{"formula": "rhombohedral ordered Sn0.5Ge0.5Te", "sg": "R3m, rhombohedral", "xc": "r2SCAN+rVV10", "density [g/cm³]": 6.28, "energy above competing phases [meV/atom]": 28, "cohesive energy [eV/atom]": 3.28}
{"formula": "triclinic Mg4O30Zr13", "sg": "P-1, triclinic", "case": "(1-11) facet", "xc": "DFT-r2SCAN", "surface energy [J/m²]": 1.13}
{"formula": "Li2FeAuO4", "sg": "P2/m", "xc": "r2SCAN+U", "density [g/cm³]": 6.53, "energy above competing phases [meV/atom]": 160}
{"formula": "cubic Mg8Te9Tl2", "sg": "Pm-3m, cubic", "xc": "r2SCAN+rVV10", "density [g/cm³]": 4.67, "energy above competing phases [meV/atom]": 74, "cohesive energy [eV/atom]": 3.04}
{"formula": "tetragonal Al5Li2Rh3", "sg": "I4/m, tetragonal", "xc": "DFT-PBEsol", "bulk modulus [GPa]": 141}
{"formula": "orthorhombic Al2Pd3Zn", "sg": "Pmma, orthorhombic", "xc": "DFT-r2SCAN", "magnetic moment [μB per atom]": 0.00}
{"formula": "tetragonal Li3Mn3Sn2", "sg": "P4mm, tetragonal", "xc": "DFT-r2SCAN", "density [g/cm³]": 5.15, "energy above competing phases [meV/atom]": 60, "cohesive energy [eV/atom]": 2.83, "states at Fermi level [per eV per atom]": 0.42}
{"formula": "monoclinic CrMoO6", "sg": "P21/c, monoclinic", "xc": "DFT-r2SCAN", "density [g/cm³]": 3.35, "energy above competing phases [meV/atom]": 61, "cohesive energy [eV/atom]": 5.08}
{"formula": "rhombohedral Al2Ba2O6Yb", "sg": "R-3m, rhombohedral", "xc": "DFT-HSE06", "calculated band gap [eV]": 0.86}
{"formula": "orthorhombic BiLiTe2", "sg": "Fdd2, orthorhombic", "case": "(011) facet", "xc": "r2SCAN+rVV10", "surface energy [J/m²]": 0.35}
{"formula": "Ba2TaVO6", "sg": "I4/mmm", "xc": "r2SCAN+U", "magnetic moment [μB per atom]": 0.00}
{"formula": "triclinic Hf2O16Ta2ZnZr3", "sg": "P-1, triclinic", "xc": "DFT-HSE06", "calculated band gap [eV]": 4.58}
{"formula": "orthorhombic Ga8Ir4Si", "sg": "Cmce, orthorhombic", "xc": "DFT-r2SCAN", "shear modulus [GPa]": 85, "Young's modulus [GPa]": 220}
{"formula": "WB2", "sg": "R-3m", "xc": "DFT-r2SCAN", "formation energy [eV per atom]": -0.34}
{"formula": "hexagonal Pt3W", "sg": "P63/mmc, hexagonal", "xc": "DFT-r2SCAN", "shear modulus [GPa]": 111, "Young's modulus [GPa]": 297}
{"formula": "monoclinic HNdO2", "sg": "P21, monoclinic", "xc": "DFT-HSE06", "remark": "4f levels left out", "calculated least direct gap [eV]": 5.63}